Compound; Case; Method; Remark; Result
adsorbate-free Ru (0001) facet; "Cl atom (bonded to Mo, and to Ru of the surface; one of 2 alike) of intact adsorbed MoCl5, coverage 0.99 per nm²"; r²SCAN+rVV10; -; "bond distance R(Cl–Mo) 2.40 angstrom; Cl–Ru bond length to the surface 2.39 angstrom; perpendicular height above the outermost heavy atom of the adsorbate-free substrate 2.4 angstrom"
adsorbate-free Al (111) facet; "Cl atom (bonded to Mo, and to Al of the surface; one of 2 alike) of intact adsorbed MoO2Cl2, coverage 0.91 per nm²"; r²SCAN+rVV10; "partly dissociated, with a bond stretched by over 18%; at best metastable, as a reacted form is lower"; "bond distance R(Cl–Mo) 2.69 angstrom; Cl–Al bond length to the surface 2.39 angstrom; perpendicular height above the outermost heavy atom of the adsorbate-free substrate 2.6 angstrom"